## orthorhombic BaCrO4 in Pnma, orthorhombic
r2SCAN shifted to the HSE06 gap results
refractive index n (λ → ∞): 2.02
electronic contribution to the dielectric constant: 4.09
index of refraction at 589 nm: 2.09
optical anisotropy Δn in the long-wavelength limit: 0.041
Δn at 589 nm: 0.044
Abbe value: 21
lab value: refractive index 1.96 (hashemite, at 589 nm, orthorhombic)

## triclinic C6H6AgClN4O4 in P-1, triclinic
r2SCAN+rVV10 shifted to the HSE06 gap results
refractive index n (λ → ∞): 1.76
electronic contribution to the dielectric constant: 3.09
index of refraction at 589 nm: 1.79
optical anisotropy Δn in the long-wavelength limit: 0.294
Δn at 589 nm: 0.324
Abbe value: 31

## rhombohedral Cs4RbK3H8 in R-3m, rhombohedral
r2SCAN+rVV10 shifted to the HSE06 gap results
refractive index n (λ → ∞): 1.67
electronic contribution to the dielectric constant: 2.77
index of refraction at 589 nm: 1.72
optical anisotropy Δn in the long-wavelength limit: 0.004
Δn at 589 nm: 0.004
Abbe value: 16

## monoclinic C23H15BrO in P2_1, monoclinic
r2SCAN+rVV10 shifted to the HSE06 gap results
refractive index n (λ → ∞): 2.01
electronic contribution to the dielectric constant: 4.03
index of refraction at 589 nm: 2.15
optical anisotropy Δn in the long-wavelength limit: 0.420
Δn at 589 nm: 0.493
Abbe value: 7.9